Simulation summary

[DFT (LDA)] polar Pca2₁ phase of Hf0.5Zr0.5O2 with 9.38 cat.% Y and 9.38 cat.% V, fully relaxed, one Hf13Zr13Y3V3O64 SQS, lowest unconstrained polarization switching pathway found for 32 f.u. (remark: not checked against measurements; the polar phase is strongly distorted; the path passes a structure below both polar states): switching barrier Eb = 15.2 meV per formula unit
[PBEsol on r²SCAN geometries] amorphous Al2O3 MIM capacitor with W(110) electrodes, model's only W atom bonded to 13 W in the electrode in a stack (remark: atoms' shifts narrowly missed their lab check; one small model of the interface; the stack has a lower, rebuilt form): W 4f ΔBE (initial state, ref. mean line inside the electrode) = 0.01 eV